DFT results

F added to a threefold-coordinated C atom (bonded to three Si) near the interface of SiO2 with the polar surfaces of 4H-SiC (model 3), interface 2 (SiO2 on the carbon face, (000-1), of 4H-SiC), 0.9 Å into the 4H-SiC / hybrid DFT (HSE06) (remark: one site in one model; the site was built around H, so may be tight; a lower structure may be missing; not checked against measurements) / binding energy (positive if bound) relative to interstitial F 7.1 Å into the 4H-SiC (Fermi level at the VBM of 4H-SiC) 3.63 eV / binding energy (positive if bound) relative to interstitial F 7.1 Å into the 4H-SiC (Fermi level at mid-gap of 4H-SiC) 4.03 eV / binding energy (positive if bound) relative to interstitial F 7.1 Å into the 4H-SiC (Fermi level at the CBM of 4H-SiC) 1.13 eV